Computed values

## rhombohedral HfInS₂ (R3̄m)
SCAN results
density of states within about 0.2 eV of the Fermi energy: 0.386 states/eV per atom
mean magnitude of the group velocity on the Fermi surface: 6.322 10⁵ m/s

## UCoGa5 (P4/mmm), +0.5% biaxial strain in the (001) plane
DFT (PBEsol) results
density of states within about 0.2 eV of the Fermi energy: 0.629 states/eV per atom
strain energy Es: 0.558 meV/atom
mean biaxial stress (tension positive): 1.118 GPa

## tetragonal Hf₂Ru₃N₅ (I4/mmm)
r2SCAN meta-GGA results
ΔHf: -0.5 eV atom⁻¹

## monoclinic C₈H₇SbO₂ (P2₁)
DFT-LDA results
calculated minimum direct energy gap: 2.027 eV

## triclinic C₄₈H₂₀Cl₄ (P1̄)
rVV10 results
lowest optical phonon frequency at Γ (imaginary shown as negative): 23.71 cm^-1

## monoclinic SbNSe (P2₁/c), biaxially strained by -1% in the (001) plane
r²SCAN+D3(BJ) results
remark: doubtful
conduction-band effective mass: 0.68 m₀

## tetragonal AgNaIn₂Te₄ (I4̄2m), keeping the AgCuIn₂Te₄ lattice
DFT (PBEsol) results
median optical transition energy: 3.712 eV

## monoclinic Pd₂PtC₂ (C2), biaxially strained by -3% in the (010) plane
HSE06 hybrid DFT results
calculated electronic band gap: 0.0 eV

## hexagonal Hf₄ZnGaN₂ (P6̄m2), uniaxially strained by +1% along [112̄0]
DFT (PBEsol) results
density of states within about 0.2 eV of the Fermi energy: 0.307 states/eV per atom
strain energy Es: 1.053 meV/atom
σ_uniaxial (tensile > 0): 2.348 GPa

## orthorhombic Sr₂Cu₂SiGe₃ (Amm2)
OFR2 results
density of states within about 0.2 eV of the Fermi energy: 0.337 states/eV per atom

## trigonal PbAs₂O₆ (P3̄1m)
r2SCAN meta-GGA results
conduction-band effective mass: 0.37 m₀

## Co4Pd (I4/mmm), -1.5% biaxial strain in the (100) plane
MEAM (force field) results
volume per atom: 12 Å3/atom

## tetragonal Li₂MgSiTe₄ (I4̄)
HSE06 hybrid DFT results
calculated minimum direct energy gap: 2.683 eV

## orthorhombic CuOCl (Pna2₁)
PBEsol0 results
calculated electronic band gap: 0.8 eV

## trigonal Ni₇PtSn₈ (P3̄m1), uniaxially strained by -1.5% along [11̄00]
HISS results
volume per atom: 17 Å3/atom

## monoclinic Ag₂InSeS₂ (Cc), +3% (001) biaxial strain, out-of-plane dimension fixed
DFT (PBEsol) results
strain energy Es: 17.37 meV/atom
mean biaxial stress (tension positive): 3.643 GPa